Calculated properties

[DFT (r2SCAN)] diffusive transport of chlorine along the Ir(111)/TiN(111) coincidence interface (TiN terminated by Ti), matched at 16:13 surface cells, rotated by 13.9°, TiN strained by 0.8% and 0.8% (remark: this method missed its lab check; an idealized interface): segregation energy from its most stable site in bulk Ir (negative if bound) = -2.17 eV
[DFT (PBEsol)] P-doped Σ7 (321)[-111] symmetric tilt grain boundary of fcc Ir, 1.21 solute atoms per nm² (remark: the same calculation in r2SCAN missed its lab check): segregation energy from its most stable site in bulk Ir (negative if bound) (most stable site) = -1.94 eV